First-principles data

Pd6NiSn (P4/mmm); LDA (VWN); density of states within about 0.2 eV of the Fermi level: 1.363 states/eV per atom
tetragonal DyCuNiGe2 (I-4m2, #119); PBEsol+U+SOC; density of states within about 0.2 eV of the Fermi level: 0.398 states/eV per atom; largest spin moment on one atom: 4.900 μB; largest orbital moment on one atom, in size: 2.281 μB
Fe7Sn (I4/mmm), on the lattice of Fe7Ge; DFT-PBEsol (remark: doubtful); density of states within about 0.2 eV of the Fermi level: 1.119 states/eV per atom; spin polarisation near the Fermi level: -15.52 %; largest spin moment on one atom: 1.895 μB
rhombohedral HfZrVS6 (R3, #146); rVV10+SOC; density of states within about 0.2 eV of the Fermi level: 0.550 states/eV per atom; largest spin moment on one atom: 1.074 μB; largest orbital moment on one atom, in size: 0.026 μB